Calculations on Cu2SiS3 in Cmc21 with r2SCAN yield a slope of the VB edge energy vs. temperature at room temperature in a fixed cell of 0.00 meV/K, a zero-point shift ΔE_VBM without lattice expansion of 22 meV and an electron–phonon renormalisation of the valence band maximum at room temperature with fixed lattice parameters of 17 meV. Calculations on Ca2SiS4 in Pnma with r2SCAN yield a slope of the VB edge energy vs. temperature at room temperature in a fixed cell of 0.42 meV/K, a zero-point shift ΔE_VBM without lattice expansion of 143 meV and an electron–phonon renormalisation of the valence band maximum at room temperature with fixed lattice parameters of 222 meV. With r2SCAN, we obtain for the calcium zinc nitride Ca2ZnN2 in I4/mmm a temperature derivative of the conduction band minimum energy at room temperature without thermal expansion of -0.18 meV/K, a zero-point shift ΔE_CBM excluding lattice expansion of -120 meV and an electron–phonon renormalisation of the conduction band minimum at room temperature with fixed lattice parameters of -148 meV. Calculations on the bismuth oxide BiO2 in C2/c with r2SCAN yield a slope of the VB edge energy vs. temperature at room temperature in a fixed cell of 0.43 meV/K, a zero-point shift ΔE_VBM without lattice expansion of 205 meV and an electron–phonon renormalisation of the valence band maximum at room temperature with fixed lattice parameters of 291 meV. With r2SCAN, we obtain for 1:2 ordered perovskite Ba3MgNb2O9 a temperature derivative of the conduction band minimum energy at room temperature without thermal expansion of -0.11 meV/K, a zero-point shift ΔE_CBM excluding lattice expansion of -194 meV and an electron–phonon renormalisation of the conduction band minimum at room temperature with fixed lattice parameters of -202 meV. Calculations on ordered GaAs0.75P0.25 in P-43m with r2SCAN yield a temperature derivative of the conduction band minimum energy at room temperature without thermal expansion of -0.14 meV/K, a zero-point shift ΔE_CBM excluding lattice expansion of -18 meV and an electron–phonon renormalisation of the conduction band minimum at room temperature with fixed lattice parameters of -50 meV. Calculations on the zirconium titanium oxide Zr2TiO6 in P42/mnm with r2SCAN yield a slope of the VB edge energy vs. temperature at room temperature in a fixed cell of 0.19 meV/K, a zero-point shift ΔE_VBM without lattice expansion of 247 meV and an electron–phonon renormalisation of the valence band maximum at room temperature with fixed lattice parameters of 272 meV. Calculations on the copper aluminum telluride CuAlTe2 in I-42d with r2SCAN yield a slope of the VB edge energy vs. temperature at room temperature in a fixed cell of 0.01 meV/K, a zero-point shift ΔE_VBM without lattice expansion of 11 meV and an electron–phonon renormalisation of the valence band maximum at room temperature with fixed lattice parameters of 10 meV. With r2SCAN, we obtain for Mg2CdSeS2 in Cmc21 a temperature derivative of the conduction band minimum energy at room temperature without thermal expansion of -0.34 meV/K, a zero-point shift ΔE_CBM excluding lattice expansion of -60 meV and an electron–phonon renormalisation of the conduction band minimum at room temperature with fixed lattice parameters of -133 meV. Calculations on ordered Sn0.25Ge0.75O2 in Immm with r2SCAN yield a slope of the VB edge energy vs. temperature at room temperature in a fixed cell of 0.21 meV/K, a zero-point shift ΔE_VBM without lattice expansion of 227 meV and an electron–phonon renormalisation of the valence band maximum at room temperature with fixed lattice parameters of 254 meV. With r2SCAN, we obtain for CuAu-ordered In0.5Ga0.5P in P-4m2 a slope of the VB edge energy vs. temperature at room temperature in a fixed cell of 0.12 meV/K, a zero-point shift ΔE_VBM without lattice expansion of 25 meV and an electron–phonon renormalisation of the valence band maximum at room temperature with fixed lattice parameters of 49 meV. With r2SCAN, we obtain for MgCdTeSe in R3m a slope of the VB edge energy vs. temperature at room temperature in a fixed cell of 0.29 meV/K, a zero-point shift ΔE_VBM without lattice expansion of 40 meV and an electron–phonon renormalisation of the valence band maximum at room temperature with fixed lattice parameters of 111 meV. Calculations on ordered W0.75Mo0.25Se2 in P-6m2 with r2SCAN yield a temperature derivative of the conduction band minimum energy at room temperature without thermal expansion of -0.20 meV/K, a zero-point shift ΔE_CBM excluding lattice expansion of -27 meV and an electron–phonon renormalisation of the conduction band minimum at room temperature with fixed lattice parameters of -67 meV. Calculations on the barium telluride BaTe2 in I4/mcm with r2SCAN yield a temperature derivative of the conduction band minimum energy at room temperature without thermal expansion of -0.36 meV/K, a zero-point shift ΔE_CBM excluding lattice expansion of -45 meV and an electron–phonon renormalisation of the conduction band minimum at room temperature with fixed lattice parameters of -124 meV. Calculations on spinel ZnIn2S4 with r2SCAN yield a slope of the VB edge energy vs. temperature at room temperature in a fixed cell of 0.30 meV/K, a zero-point shift ΔE_VBM without lattice expansion of 89 meV and an electron–phonon renormalisation of the valence band maximum at room temperature with fixed lattice parameters of 148 meV. Calculations on the beryllium arsenide BeAs2 in C2/c with r2SCAN yield a slope of the VB edge energy vs. temperature at room temperature in a fixed cell of 0.11 meV/K, a zero-point shift ΔE_VBM without lattice expansion of 30 meV and an electron–phonon renormalisation of the valence band maximum at room temperature with fixed lattice parameters of 52 meV.